First-principles data

When the (11-20) surface of hcp Ag (space group P63/mmc) (7.2 Å film) is calculated with PBEsol, the density of states within about 0.2 eV of the Fermi level is 0.286 states/eV per atom. When a (111) slab of fluorite calcium difluoride (6.2 Å thick film) is calculated with HSE06, the ionization potential is 9.62 eV. Measurements on CaF2 (Fm-3m) find an ionisation energy of 11.96 eV (printed as work function, Fermi energy plus half the gap). When a (001) slab of Cu2Sb-type manganese aluminum germanide (17.5 Å thick film) is calculated with r2SCAN, the density of states within about 0.2 eV of the Fermi level is 0.469 states/eV per atom, the spin polarisation near the Fermi level is -4.31 % and the largest spin moment on one atom is 3.081 μB. We ran vdW-DF on a (11-20) slab of rhombohedral NaYF4 (sodium yttrium tetrafluoride) (space group R-3m, No. 166) (5.7 Å thick film) and found that its electron affinity is 2.05 eV.